DFT results

Compound; Space group; Theory; Remark; Result
SnGeSTe; R3m; vdW-DF-C09; doubtful: the gap is so narrow that the bands may be inverted; hole effective mass mh* harmonically averaged over directions 0.120 m_0
CsCaCuSe2; Cmme; GGA-PBEsol; doubtful; hole effective mass mh* harmonically averaged over directions 1.729 m_0
RbCs2OCl; P4/mbm; r2SCAN meta-GGA; doubtful; hole effective mass mh* harmonically averaged over directions 1.251 m_0
MgLi2SnSSe3; Cm; BEEF-vdW; doubtful; hole effective mass mh* harmonically averaged over directions 0.648 m_0
Rb2BaSnI6; R3; r2SCAN meta-GGA; doubtful; hole effective mass mh* harmonically averaged over directions 1.192 m_0
FrScO2; I-42d; TASK; -; hole effective mass mh* harmonically averaged over directions 1.770 m_0
Ga2TeSSe; Cc; WC; -; hole effective mass mh* harmonically averaged over directions 0.424 m_0
In2Ga3P4Sb; Cm; r2SCAN meta-GGA; -; "hole effective mass mh* harmonically averaged over directions 0.169 m_0; frequency of the highest optical mode at Γ in the computed cell 363.8 1/cm; In5P4Sb–Ga5P4Sb mixing energy (Cm endmembers as reference) 8.828 meV/atom"
SrRhO6I; P312; r2SCAN meta-GGA; -; hole effective mass mh* harmonically averaged over directions 3.545 m_0
GaBrI2; Cm; r2SCAN+D3(BJ); -; hole effective mass mh* harmonically averaged over directions 1.001 m_0
MgHfIrIn; F-43m; TM; -; hole effective mass mh* harmonically averaged over directions 0.573 m_0
LaInS2; P63/mmc; mBEEF; -; hole effective mass mh* harmonically averaged over directions 0.447 m_0